r2SCAN run on Ge2Ti3 (P4/mbm) finished: work of adhesion to MgO(001) (r2SCAN) = 1.06 J/m^2
r2SCAN+rVV10 run on film of Sb(0001) on YF3(111) finished: interfacial separation = 2.29 Å
r2SCAN+rVV10 run on Sn(110) (I41/amd) on top of ZrTe5(010) (Cmcm), fit 2 finished: work of separation per unit area = 0.413 J/m^2, minimum interfacial distance = 2.88 Å, V_CPD = -0.198 eV
r2SCAN+rVV10 with HSE06 band edges run on P4/mmm TiAl(101) on P-3m1 SrMg2Sb2(0001), fit 2 (remark: this method failed a lab check: a barrier's change between two metals on one substrate) finished: n-type Schottky barrier height = 0.424 eV, p-type Schottky barrier height = 0.870 eV
r2SCAN+rVV10 run on I4/mmm Tb2O2Te(101) on Cmce P(010) finished: work of separation per unit area = 0.571 J/m^2, minimum interfacial distance = 3.04 Å, interface dipole barrier = -1.18 eV
r2SCAN+rVV10 run on PtSe2(0001) (P-3m1) on top of InSe(0001) (R3m) (remark: this method failed a lab check: work of separation) finished: work of separation per unit area = 0.245 J/m^2
r2SCAN+rVV10 run on AlP(110) (F-43m) on top of PbTe(110) (Fm-3m) finished: work of separation per unit area = 0.583 J/m^2, minimum interfacial distance = 2.70 Å, interface dipole barrier = 0.927 eV
r2SCAN+rVV10 with HSE06 band edges run on Fm-3m Cu(100) on I4/mmm Ba2HfS4(001) (remark: this method failed a lab check: a barrier's change between two metals on one substrate) finished: n-type Schottky barrier height = -0.322 eV, p-type Schottky barrier height = 1.95 eV